Simulation summary

detachment of acac from SiH3 in SiH3OC(CH3)(CHC(CH3)(O))* on Mo(110), with both fragments remaining adsorbed, acac: acetylacetonate / optB88-vdW//rev-vdW-DF2 (remark: the same calculation in rev-vdW-DF2 missed its lab check; it probably has a faster way to split) / transition-state energy referenced to the vapour-phase reactant -3.96 eV